Calculated properties

A sheet of MoSeTe (space group P63mc) (1 layer) was studied in LDA+SOC (remark: doubtful), where its electron affinity equals 3.76 eV.
Within DFT-LDA, a (001) slab of monoclinic Ag<sub>2</sub>CO<sub>3</sub> (4.9 Å thick film) is found to have an electron affinity of 4.53 eV.
A (001) slab of rock-salt RbF (11.5 Å thick film) was studied in DFT (PBE), where its electron affinity equals 0.83 eV.
Within DFT (PBEsol), a (11-20) slab of MgGeN<sub>2</sub> (space group No. 156) (8.0 Å thick film) is found to have an electron affinity of 4.17 eV.
Within DFT (PBE), the (001) surface of TaNO (space group C2/m) (6.4 Å film) is found to have an electron affinity of 4.07 eV.
Within optB86b-vdW, a 2D sheet of indium sulfide InS (space group No. 194) (4 ML) is found to have an electron affinity of 5.00 eV.
Within WC, a (001) slab of cesium strontium bromide CsSrBr<sub>3</sub> (space group No. 62) (16.2 Å thick film) is found to have an electron affinity of 1.78 eV.
The (11-20) surface of In2NAs (space group P3m1) (7.9 Å film) was studied in DFT (PBE), where its electron affinity equals 4.55 eV.
A (110) slab of chalcopyrite MgSiN<sub>2</sub> (4.9 Å thick film) was studied in PW91, where its electron affinity equals 3.06 eV.
A sheet of HfZrS4 (space group P2/m) (2 layers) was studied in HSEsol, where its electron affinity equals 5.19 eV.
A (010) slab of NaHS (space group No. 11) (9.0 Å thick film) was studied in HSE06 hybrid DFT, where its electron affinity equals 1.93 eV.
A 2D sheet of BiSbS<sub>3</sub> (space group No. 8) (number of layers: 1) was studied in vdW-DF-cx (remark: doubtful), where its electron affinity equals 4.96 eV.
Within DFT (PBEsol), a (010) slab of magnesium zinc oxide MgZn<sub>3</sub>O<sub>4</sub> (space group No. 8) (8.1 Å thick film) is found to have an electron affinity of 4.19 eV.
Within rev-vdW-DF2, a 2D sheet of ZrMoTeO<sub>8</sub> (space group No. 156) (2 ML) (remark: doubtful) is found to have an electron affinity of 6.06 eV.
A (11-20) slab of GeSi<sub>3</sub> (space group No. 160) (H-capped slab of thickness 5.8 Å) was studied in DFT (PBEsol), where its electron affinity equals 3.37 eV.
The (11-20) surface of ferroelectric LiTaO3 (space group R3c) (7.7 Å film) was studied in DFT (PBE), where its electron affinity equals 3.80 eV.